DFT results

At the PBEsol on HSE06 geometries level, the V(B)-N(B) complex in hexagonal boron nitride (at the measured lattice, charge +1, spin 1, about C2v symmetry, nucleus: N with 1 N at 1.39 Å and 2 B at 1.47 to 1.48 Å, 1.39 Å from the atom with the most spin, mean of 2 alike) shows a ¹⁴N Fermi contact hyperfine constant of -1.31 MHz, a ¹⁴N anisotropic hyperfine constant b (A∥ = a + 2b) of 2.64 MHz, a ¹⁴N NQCC of 3.52 MHz and a spin-up minus spin-down electron count in the atom's Voronoi cell of 0.100 electrons. According to TASK on r²SCAN+rVV10 geometries, a zero-bias junction of FE Hf0.5Zr0.5O2(001) (Pca2_1) with O-terminated RuO2(100) on both sides (8 cation planes thick, ordered alloy, rutile RuO2 strained to fit the film, abrupt single-domain model, polarization counted from cubic fluorite, with 1/2 O removed and 1/2 N added for each outermost cation at its top interface) (remark: not checked against measurements; an electrode reconstructed; sensitive to spin) has a difference in electron barrier height averaged over both contacts (upward minus downward polarisation) of 0.46 eV. According to optB88-vdW//rev-vdW-DF2, NH3 on the Al/Ru-terminated (110) surface of RuAl (remark: the same calculation in rev-vdW-DF2 missed its lab check) has an adsorbate binding energy (negative = attractive) of -1.05 eV. According to ωB97M-V//ωB97X-D3(BJ), an intermediate in the insertion AlF3(g) + GeH2(g) → Al(GeH2F)F2(g) (singlet, with both the old and the new bonds) (remark: not checked against measurements) has a 298 K enthalpy referenced to the isolated reactants of -113.6 kJ mol⁻¹. According to LDA, parallel (P) GaSe-type AlSe on SnS2, stacked AbC BccB from bottom to top (sites lettered from the bottom, anions in capitals, strained to a common lattice) (remark: not checked against measurements) has an energy relative to AbC AbbA stacking of 1.08 meV per unit cell, a vertical distance between the nearest atomic planes of adjacent layers of 2.988 Å, an electrostatic potential step Δφ across the slab (vacuum above minus below) of 153.0 mV, an interlayer shear frequency ω_S in the rigid-layer model of 18.1 1/cm and a rigid-layer breathing mode frequency of 33.2 1/cm. At the r²SCAN level, the Si(Zn)-N(O) complex in zinc(II) oxide (charge +1, Cs symmetry, local vibrational mode: the 7th highest of 10, in a phonon gap) (remark: its lab check passed, but had no case like this) shows an ω_harm of 369 1/cm, a harmonic vibrational frequency with silicon-30 substituted for the defect's silicon-28 atom of 369 1/cm and a harmonic vibrational frequency with the defect's ¹⁴N replaced by ¹⁵N of 368 1/cm. At the r²SCAN level, the point defect Cu(Al) in luzonite-type Ga0.75Al0.25As (an ordered alloy) shows a Q_Bader(Cu), q = -2 of 0.19 e. According to DD-RSH-CAM, the point defect Fe(Al) in cubic ordered AlSb0.125As0.875 (F-43m) (an ordered alloy, on the 16e site with 3 As + 1 Sb neighbours at a mean 2.49 Å) has a shortest Fe–As separation, defect charge 0 of 2.48 Å, a Fe displacement from the ideal lattice site, charge state 0 of 0.11 Å, a shortest Fe–As separation, defect charge -1 of 2.51 Å and a Fe displacement from the ideal lattice site, charge state -1 of 0.11 Å. At the PBEsol level, the band of the bend of OH bonded to Ga (mixed with the bend of OH bonded to two Zn; one mode per cell) at the reacting site before the step O-SiH2(NEt2)* + H2O → O-SiH2(OH)* + HNEt2 (earlier: SiH2(NEt2)2 binds at O-H and loses NEt2 as HNEt2) on amorphous InGaZnO4 surface with 6.9 OH groups per nm² (1.2 nm² cell) (remark: not checked against measurements; one small patch, and a learned potential made the glass; rough, from few k-points) shows an infrared band strength per cell, summed over the two in-plane axes of 86 km/mol. At the ωB97X-D3(BJ) level, the gas-phase ligand exchange Rh(Me-amd)(CO)2 + SiH2Cl2 → RhCl(CO)2 + SiH2ClN(C(CH3)(NCH3))(CH3) (Me-amd: N,N'-dimethylacetamidinate) shows a distance between the Rh and N atoms of the reacting bond in the first reactant of 2.07 Å, a BO_Mayer(Rh–N) of the reacting bond in reactant 1 of 0.93, a Hirshfeld partial charge on the Rh atom of the first reactant of 0.22 e, a Si–Cl interatomic distance for the bond undergoing reaction in the second reactant of 2.04 Å, a Si–Cl Mayer bond order in the second reactant (reacting bond) of 1.18 and a Hirshfeld charge at the Si center of the second reactant of 0.35 e. According to r²SCAN ΔSCF on r²SCAN+rVV10 geometries, a surface Ti atom (bonded to 5 O, and to O of the adsorbate; 1.6 Å below the adsorbate-free surface's top heavy atom) beside intact adsorbed acetylacetone (enol) on hydroxyl-covered anatase TiO2(001) with a terminal OH density of 4.7 × 10¹⁴ cm⁻² (coverage 0.78 per nm²) (remark: the real surface's full reconstruction is left out; less sure for a transition metal in a compound) has an initial-state term of ΔE_B(Ti 2p3/2) relative to the substrate line of -0.09 eV. According to r²SCAN-D4/SMD//B3LYP-D4, the aqueous oxidation of the Si(OH)2-Si back bond at an edge site of an H-capped Si10 cluster modelling silicon (100), by H2O2 with HCl (3 further explicit waters, etchant at 1 mol/L, its parts already together, multistep oxidation) (remark: this method missed its lab check; the change with temperature is unreliable) has a log10(k_Eyring/s⁻¹) per bond at 80 °C with 1 mol/L pre-associated etchant of 2.8. At the optB88-vdW//rev-vdW-DF2 level, the reaction Ir(Me-amd)(CO)2* + O* → Ir(Me-amd)(CO)* + CO2* on Ir(111) precovered with 7.4 O per nm² (1.61 nm² cell, Me-amd: N,N'-dimethylacetamidinate) (remark: the same calculation in rev-vdW-DF2 missed its lab check on clean surfaces' barriers; the barrier may be too high, as the path starts above the reactants' lowest state; the barrier may be too low, as DFT didn't follow the whole path; DFT didn't follow the whole path) shows a ΔE‡ from the separately adsorbed reactants of 1.62 eV. At the PBEsol ΔSCF on r²SCAN+rVV10 geometries level, a C atom (in C3H9Si; bonded to 3 H and Si; one of 3 alike) of reacted SiMe3(OMe) (split into C3H9Si (on N) and CH3O (on Ta)) on clean c-TaN(100) with a distorted structure (coverage 0.65 per nm²) (remark: its lab check passed, but had no case like this; the thin slab distorts; the surface is metastable, as it has a lower form; the slab is probably too thin, so it may be 0.4 eV off; other products may be lower) shows a C 1s binding energy (referenced to the Fermi level, calibrated to one measured line) of 284.95 eV. At the PBE0-D3(BJ)//ωB97X-D3(BJ) level, the gas-phase dissociative ionization e⁻ + MgH(NEt2) → MgH + NEt2⁺ (rearranged) + 2 e⁻ (remark: not checked against measurements) shows a thermodynamic threshold energy at 0 K of 8.02 eV. According to HSE06, the Zr(Al)-C(N) complex in aluminum nitride (charge +1, spin 1/2, about C3v symmetry, nucleus: Al with 4 N at 1.89 Å, 4.26 Å from the atom with the most spin, mean of 6 alike) (remark: the isotropic part lacks core polarization) has an isotropic hyperfine parameter a for ²⁷Al of 0.12 MHz and a ²⁷Al anisotropic hyperfine constant b (A∥ = a + 2b) of 0.54 MHz.